| Formula | Symmetry | System | Functional | Remark | Initial-state chemical shift of the P 2p binding energy with respect to the defect-free host, averaged over 4 atoms located 2.4 Å from the center of the defect [eV] | Initial-state chemical shift of the In 3d binding energy with respect to the defect-free host, averaged over 12 atoms located 4.2 Å from the center of the defect [eV] |
|---|---|---|---|---|---|---|
| zinc-blende InP | F-43m | Ti on In's site, charge +1 | r2SCAN | such values missed their lab check, which had only other elements; one k-point can split like atoms by about 0.3 eV | 0.22 | 0.33 |